Calculated properties

formula & symmetry & system & method & remark & result \\
\hline
step 1,3-cyclohexadiene* → cyclo[CH$_{2}$CHCHCHCHCH]* + H* on Ru(0001) bearing a precoverage of 11.8 F atoms per nm² & - & 1.02 nm² cell, chd: 1,3-cyclohexadiene & optB88-vdW//rev-vdW-DF2 & the same calculation in rev-vdW-DF2 missed its lab check on clean surfaces' barriers; the barrier may be too low, as DFT didn't follow the whole path; any barrier to entering the layer is left out & transition-state energy referenced to the vapor-phase reactant -0.59 eV \\
amorphous In-Zn-O with In:Zn = 2:1 & - & In atom (bonded to 5 O; 3.56 Å from the defect) at an O vacancy holding two H (charge +2; as one H on metal and a hydroxyl; the missing O was bonded to 3 In and 1 Zn; nearest metals In at 2.1 Å, In at 2.1 Å, In at 2.6 Å, Zn at 2.9 Å and In at 3.2 Å) & LAK on r2SCAN geometries & such values missed their lab check, which had only other elements; a learned potential made the glass & indium-115 quadrupolar coupling C_Q 254 MHz \\
the gas-phase dissociative electron attachment e⁻ + Nb(iPr)F4 → Nb(iPr)F3 + F⁻ & - & - & PBE0-D3(BJ)//ωB97X-D3(BJ) & not checked against measurements & thermochemical threshold at 0 K 2.04 eV \\
alpha-quartz SiO$_{2}$ & P3$_{2}$21 & C-on-O substitution complexed with a P-on-Si substitution, lowest-energy structure taken separately for each charge & HSE06 & not checked against measurements & defect relaxation volume for q = 0 -0.4 Å^3 \\
β-Ga2O3 & C2/m & Se on O's site, threefold (two octahedral Ga neighbors) O site, charge +2, Se relaxed off the site, no free-carrier scattering, 1e20 defects/cm³ & HSE06 (partly with r2SCAN force constants) + T-matrix and Boltzmann transport & the same calculation in r2SCAN missed its lab check on dopants that give free carriers; the longest shear waves are probably too slow & mean inverse phonon lifetime at 1 THz from the defect mass difference alone 0.067 ns⁻¹ \\
hydroxylated m-HfO$_{2}$($\bar{1}$11) slab with 2.3 singly coordinated and 2.3 bridge-bonded OH groups per nm² of surface & - & C atom (in C12H27HfO3; bonded to O and 3 C; one of 3 alike) of the adsorbed product of the step O-H* + Hf(OtBu)4 → O-Hf(OtBu)3* + tBuOH, surface coverage 0.76 nm⁻² & r2SCAN ΔSCF on r2SCAN+rVV10 geometries & not checked against measurements; the product may have lower forms & core-level C 1s binding-energy shift (relative to C bonded to O and 3 C in gaseous Hf(OtBu)4) 0.08 eV \\
4H-SiC & P6$_{3}$mc & B-on-C substitution complexed with a Sc-on-Si substitution, lowest-energy structure taken separately for each charge & HSE06 & not checked against measurements & defect relaxation volume for q = 0 11.5 Å^3; strain derivative of the formation energy in charge state 0 under tensile biaxial strain in the (001) plane -291 meV/%; minimum ∂E$_{form}$/∂ε over orientations, uniaxial tension along [100] with lateral relaxation, charge state 0 -177 meV/%; strain derivative of the defect formation energy for uniaxial stress along [100] (tensile strain positive), charge state 0, maximum over defect orientations -84 meV/% \\
gaseous Mg(NEtMe)2 & - & name: bis(ethylmethylamido)magnesium & binary-encounter-Bethe (BEB) theory on Hartree-Fock orbitals with an ωB97M-V threshold & not checked against measurements & Maxwellian EII rate coefficient at kT_e = 2 eV 1.2e-15 m³/s; Maxwellian EII rate coefficient at kT_e = 3 eV 6.6e-15 m³/s; Maxwellian EII rate coefficient at kT_e = 5 eV 3.5e-14 m³/s; Maxwellian EII rate coefficient at kT_e = 10 eV 1.7e-13 m³/s \\
hexagonal GaN & - & B-on-Ga substitution complexed with interstitial N, charge +2, Cs symmetry, local vibrational mode: the highest of 11, shared by the defect's B and N & r2SCAN & - & change in harmonic vibrational frequency on ¹⁵N labelling of the ¹⁴N atom of the defect -24.3 cm⁻¹; change in harmonic wavenumber when the defect's boron-11 atom is replaced by boron-10 25.8 cm⁻¹ \\
amorphous In-Ga-Zn oxide (In:Ga:Zn = 1:4:1) & - & O atom (bonded to 2 In and 1 Ga; 2.81 Å from the defect) at an O vacancy holding one H (charge +1; as H on metal; the missing O was bonded to 3 Ga; nearest metals Ga at 1.7 Å, Ga at 1.9 Å, Ga at 2.4 Å, Ga at 3.6 Å and Ga at 3.8 Å) & LAK on r2SCAN geometries & such values missed their lab check; a learned potential made the glass & ¹⁷O quadrupole coupling C_Q (eQV_zz/h) 4.93 MHz \\
cubic HfC & Fm$\bar{3}$m & solute Ge atoms, rich limits from the elemental reference phases or the onset of spontaneous vacancy formation, neglecting secondary compound phases & r2SCAN & this method missed its lab check & equilibrium activation energy for diffusion by the Hf vacancy mechanism, relative to its most stable site (Hf-rich limit) 15.30 eV; activation energy for C-vacancy-mediated diffusion at equilibrium under Hf-rich conditions, referenced to the most stable site 3.47 eV; activation energy for Hf-vacancy-mediated diffusion at equilibrium under C-rich conditions, referenced to the most stable site 10.96 eV; equilibrium activation energy for diffusion by the C vacancy mechanism, relative to its most stable site (C-rich limit) 4.91 eV \\
initially clean Al(111) with 10.9 F atoms added per nm² & - & recoil ejection of AlF from the surface, single trajectory, E$_{recoil}$ = 4.375 eV, whole-group kick of AlF (shared ligands counted) outward along the surface normal, 6 Al-Al + 1 F-Al anchoring bonds, Al depth 4.28 Å below the highest atom, 0.83 nm² cell at 0 K & r2SCAN molecular dynamics & - & AlF kinetic energy perpendicular to the surface at 220.71 fs 0.18 eV; AlF kinetic energy perpendicular to the surface at 282.82 fs 0.14 eV; AlF kinetic energy perpendicular to the surface at 351.47 fs 0.11 eV; AlF kinetic energy perpendicular to the surface at 429.93 fs 0.09 eV \\
gas-phase insertion MoCp2Cl2 + SiF2 → Mo(SiClF2)Cp2Cl & - & - & PW6B95-D3(BJ)//ωB97X-D3(BJ) & the same calculation in ωB97M-V missed its lab check on activation energies; spin-contaminated & 298 K activation enthalpy for the singlet channel measured from the separated-reactant asymptote 14.8 kJ mol⁻¹ \\
F diffusion along the Σ11 (113)[1-10] symmetric tilt grain boundary in bcc W & - & - & r2SCAN & this method missed its lab check & relative stability of substitutional F (energy above the lowest-energy F state there) 0.85 eV; relative energy of interstitial F, referenced to the most stable F state there 0.00 eV \\
Mo at the Σ9 (221)[1-10] symmetric tilt grain boundary in fcc Rh & - & 1.15 solute atoms per nm² & PBEsol & the same calculation in r2SCAN missed its lab check & solute segregation energy from its most stable site in bulk Rh to the most favourable segregation site (negative for exothermic segregation) -0.16 eV \\
isolated Ge adatom on the bare InAs(110) surface & - & - & HSE06//r2SCAN+rVV10 & the same calculation in r2SCAN+rVV10 missed its lab check on barriers & ΔE$_{hop}$, easy direction 0.493 eV; hopping diffusion barrier E$_{hop}$ along the next-easiest direction after the easiest 0.877 eV \\
monolayer AlSe (GaSe type) on monolayer SnS$_{2}$, parallel-stacked, AbC AbbA & - & stacking notation starts at the bottom, capitals mark anions, common in-plane lattice imposed on the layers & rev-vdW-DF2 with spin-orbit coupling & not checked against measurements & VB maximum position w.r.t. the vacuum above the slab (at 0.31 of the Γ→K segment) -5.981 eV; layer-projected weight of the valence band maximum (VBM) on layer 1 from the bottom 10 %; layer-projected weight of the valence band maximum (VBM) on layer 2 from the bottom 90 %; energy of the conduction band bottom at M with the top-side vacuum level set to zero -5.347 eV; CBM weight on layer 1 from the bottom 97 %; CBM weight on layer 2 from the bottom 3 % \\
polar o-phase ZrO$_{2}$ (Pca21, No. 29) with anion-site fractions of 1.56% N and 1.56% Cl & - & 0 GPa, relaxed Zr$_{32}$O$_{62}$NCl supercell, single domain, 1-axis on the long axis, 3-axis on the polarization vector as defined from cubic fluorite & HSE06 & not checked against measurements & elastic constant C$_{44}$ 86 GPa; elastic constant C$_{55}$ 78 GPa; elastic constant C$_{66}$ 117 GPa \\
capacitor at V = 0 (film: wurtzite Al$_{0.75}$Y$_{0.25}$N (0001), both electrodes: HfN (111) with Hf termination) & - & 8-cation-layer film, minority cations ordered in zigzag chains, NaCl-type HfN electrodes strained to the film's lattice, monodomain, sharp interfaces & r2SCAN+rVV10 & not checked against measurements & P$_{z}$(film center)/P$_{z}$(bulk) 101 % \\
β-ZrF$_{4}$(100) with one additional formula unit of ZrF$_{4}$ & - & reaction Zr* + 4 F* + 3 NH3(g) → ZrF(NH2)3(g) + 3 HF(g) at the added Zr atom (originally bonded to 6 F), surface area of 1.54 nm² per cell & rev-vdW-DF2//r2SCAN+rVV10 & r2SCAN+rVV10 missed its lab check on which materials etch & total reaction energy per atom removed 5.08 eV \\
nitrogen on the oxygen site near the interface of a-Al$_{2}$O$_{3}$ on a-InGaZnO$_{4}$ & - & 1.4 Å into the amorphous Al2O3 from interface 2, at a site bonded to 3 Al, Fermi level at the VBM of amorphous InGaZnO4, against N2 molecules and O2 molecules & r2SCAN & one site in one model; not checked against measurements & formation energy, charge state +1 5.61 eV; formation energy, charge state 0 5.40 eV; formation energy, charge state -1 6.74 eV \\
alpha-Al$_{2}$O$_{3}$ & R$\bar{3}$c & F-on-O substitution complexed with a F-on-O substitution, charge -1, spin 1/2, about C1 symmetry, nucleus: Al with 1 F at 1.89 Å and 2 O at 1.89 to 1.93 Å, with the most spin & HSE06 & this charge is never the stable one; the isotropic part lacks core polarization & principal ²⁷Al hyperfine coupling of smallest magnitude -26.5 MHz; intermediate-magnitude principal component of A(²⁷Al) -35.3 MHz; largest-magnitude principal value of the ²⁷Al hyperfine tensor 71.0 MHz \\
unpassivated GaAs(110) surface & - & etch step (*As)2(*AsCl)GaCl → the surface without it + GaCl(g) (GaCl leaving; once the site has reacted with 1 Cl2), simulation cell of 1.35 nm² & r2SCAN+rVV10 & not checked against measurements; a spin crossing wasn't calculated; a structure isn't fully relaxed; it's only for a move to another site; the saddle may be that of another motion & energy barrier 2.50 eV; ΔE‡_rev (adsorbed products → TS) 0.93 eV \\
the reaction NH2N* → NH2* + N* on Ir(100) & - & - & harmonic transition-state theory on rev-vdW-DF2 & this method missed its lab check on barriers & log10 of the rate constant of the forward reaction in s⁻¹ at 200 °C 6.7; log10 of the rate constant of the forward reaction in s⁻¹ at 300 °C 7.6; log10 of the rate constant of the forward reaction in s⁻¹ at 400 °C 8.3; log10 of the site-normalized backward rate constant in s⁻¹ at unit coverages, 300 °C -2.5 \\
cubic Co & Fm$\bar{3}$m & Mn_Co-C_i pair, supercell, N$_{sites}$ = 108 & r2SCAN & not checked against measurements; r2SCAN overstates cobalt's moment; only an order of magnitude, with no vibrational entropy & log10 of the equilibrium association constant K = [XY]/([X][Y]) in dilute solution at 100 °C (pair and free-solute concentrations per host atom) 4.0; log10 of the equilibrium association constant K = [XY]/([X][Y]) in dilute solution at 400 °C (pair and free-solute concentrations per host atom) 2.6 \\
amorphous In-Ga-Zn-O (In:Ga:Zn = 4:1:1) & - & O atom (bonded to 3 In; 2.64 Å from the defect) at interstitial H (charge +1; as a hydroxyl; nearest metals In at 2.4 Å, In at 2.6 Å, In at 2.7 Å, Ga at 2.8 Å and Ga at 2.8 Å) & HSE06 on r2SCAN geometries & such values missed their lab check; a learned potential made the glass; includes a lasting rearrangement of the glass & ¹⁷O quadrupole coupling C_Q (eQV_zz/h) 5.29 MHz \\
loss of one Cl atom from adsorbed SiCl$_{2}$F to the surface, forming SiClF* and Cl*, on Si-terminated Mo$_{5}$Si$_{3}$(110) & - & - & harmonic transition-state theory on RPBE//rev-vdW-DF2 & - & log10 of the rate constant of the forward reaction in s⁻¹ at 200 °C 11.3; log10 of the rate constant of the forward reaction in s⁻¹ at 300 °C 11.6; log10 of the rate constant of the forward reaction in s⁻¹ at 400 °C 11.8; log10 of the site-normalized backward rate constant in s⁻¹ at unit coverages, 300 °C 5.1 \\
rhombohedral LaAlO3 & R-3c & Si on Al's site next to a vacancy of La, in its lowest form at each charge & HSE06 & rough, as the host's stress is far from linear; the supercell may bias an open shell's anisotropy; not checked against measurements & lowest eigenvalue of the elastic dipole tensor in charge state -1, with the Fermi level at the VBM (positive for lattice expansion) -12.6 eV; intermediate principal value of the elastic dipole tensor (positive = expansive) for charge state -1, Fermi level at the VBM -6.5 eV; largest eigenvalue of the defect force-dipole tensor at charge -1, with the Fermi level at the valence band edge (positive when the defect expands the lattice) -4.1 eV \\
a single P adatom on monolayer 1T-HfS2 & - & - & transition-state theory on r2SCAN+rVV10 & this method missed its lab check on barriers; the prefactor is assumed, and may be tenfold off & hop frequency per pathway in the easiest direction at 25 °C 170000 s⁻¹; hop frequency per pathway in the easiest direction at 100 °C 6.9e+06 s⁻¹; hop frequency per pathway in the easiest direction at 250 °C 5.3e+08 s⁻¹; hop frequency per pathway in the easiest direction at 400 °C 6.2e+09 s⁻¹ \\
free-standing (010) slab of nonpolar orthorhombic (Pbcn) Hf$_{0.5}$Zr$_{0.5}$O$_{2}$ with 6 cation layers & - & indices in the a, b, c = 4.9, 5.7, 5.2 Å setting, Hf/Zr alternating plane by plane, after adsorption of 2 H$_{2}$O per side per 26 Å² cell & r2SCAN on r2SCAN+rVV10 geometries & the same calculation in r2SCAN+rVV10 missed its lab check; the bare film is only metastable; it may have no barrier to the lower form; only metastable & ΔE$_{ads}$ per H$_{2}$O vs. the bare slab (exothermic if negative) -1.235 eV \\
Ge at the coincidence interface of Rh(111) with β-Si3N4(0001) & - & one solute atom per 1.56 nm², matched at 25:3 surface cells, rotated by 30°, Si3N4 strained by 2% and 2% & RPBE & the same calculation in r2SCAN missed its lab check; an idealized interface, with no sites tried inside the Si3N4; the fracture surfaces are metastable & free-surface minus interface segregation energy per solute atom (Rice-Wang, negative = embrittling), with the solute on the Rh fracture surface -0.04 eV \\
homogeneous gas reaction Al(CH$_{3}$)$_{2}$Cl + F → Al(CH$_{2}$)(CH$_{3}$)Cl + HF (abstraction by F) & - & - & ωB97M-V//ωB97X-D3(BJ) & - & transmission coefficient κ (Eckart tunneling, highest TS, 100 °C) 1; transmission coefficient κ (Eckart tunneling, highest TS, 200 °C) 1; transmission coefficient κ (Eckart tunneling, highest TS, 300 °C) 1; transmission coefficient κ (Eckart tunneling, highest TS, 400 °C) 1 \\